Al3La3Lu2O12 (Ia-3d, cubic) by r2SCAN → crystal density 6.43 g cm⁻³, decomposition energy ΔEd (compound minus competing phases) 33 meV per atom, cohesive energy 6.91 eV/atom
Ca3Mn8NaO16 (Pm, monoclinic) by r²SCAN+U → crystal density 4.66 g cm⁻³, decomposition energy ΔEd (compound minus competing phases) 44 meV per atom